Crystal	Space group	Method	Remark	Result
MgCd3Te4	I-42m	r2SCAN+rVV10 and r2SCAN	signs depend on the cell's orientation	piezoelectric strain constant d14 5.7 pC/N; piezoelectric strain constant d36 5.7 pC/N
LaTiTaO6	C2	r²SCAN	signs depend on the cell's orientation	piezoelectric strain constant d14 1.2 pC/N; piezoelectric strain constant d16 -0.2 pC/N; piezoelectric strain constant d21 0.0 pC/N; piezoelectric strain constant d22 1.4 pC/N; piezoelectric strain constant d23 -1.2 pC/N; piezoelectric strain constant d25 0.6 pC/N
BaTeF6	Fdd2	r²SCAN	signs depend on the cell's orientation	piezoelectric strain constant d15 7.9 pC/N; piezoelectric strain constant d24 -1.4 pC/N; piezoelectric strain constant d31 -1.3 pC/N; piezoelectric strain constant d32 -1.9 pC/N; piezoelectric strain constant d33 18.4 pC/N
Zn2MoO4(TeO3)	P21	r²SCAN	signs depend on the cell's orientation	piezoelectric strain constant d14 11.6 pC/N; piezoelectric strain constant d16 -3.7 pC/N; piezoelectric strain constant d21 1.1 pC/N; piezoelectric strain constant d22 -6.8 pC/N; piezoelectric strain constant d23 3.3 pC/N; piezoelectric strain constant d25 9.7 pC/N
CaBi2SnO6	R3	r²SCAN	signs depend on the cell's orientation	piezoelectric strain constant d11 -83.6 pC/N; piezoelectric strain constant d14 -138 pC/N; piezoelectric strain constant d15 -211 pC/N; piezoelectric strain constant d22 -129 pC/N; piezoelectric strain constant d31 -8.6 pC/N; piezoelectric strain constant d33 -16.0 pC/N
CaLa2Te4	I-42d	r2SCAN+rVV10 and r2SCAN	signs depend on the cell's orientation	piezoelectric strain constant d14 -12.3 pC/N; piezoelectric strain constant d36 -14.1 pC/N
LaIrSbO6	P312	PBEsol+U	signs depend on the cell's orientation	piezoelectric strain constant d14 5.0 pC/N; piezoelectric strain constant d22 -3.4 pC/N
AgGaSnSe4	I-4	r2SCAN+rVV10 and r2SCAN	signs depend on the cell's orientation	piezoelectric strain constant d14 6.7 pC/N; piezoelectric strain constant d15 -1.1 pC/N; piezoelectric strain constant d31 0.9 pC/N; piezoelectric strain constant d36 6.7 pC/N